monoclinic indium tantalate, point defect Sc_In, 1/4 substitution by r2SCAN meta-GGA => calculated maximum gap around the Fermi energy 4.252 eV, calculated occupied-unoccupied gap 4.252 eV